DFT results

Calculations on MnMgP₂O₇ in P2₁/c with r2SCAN+U yield a Mn 3d orbital occupancy per atom of 5.2, a Mn 3d-band center vs. VBM (occupied states) of -2.02 eV, a P 3p orbital occupancy per atom of 1.1, a P 3p-band center vs. VBM (occupied states) of -6.56 eV, an O 2p orbital occupancy per atom of 5.1 and an O 2p-band center vs. VBM (occupied states) of -4.15 eV.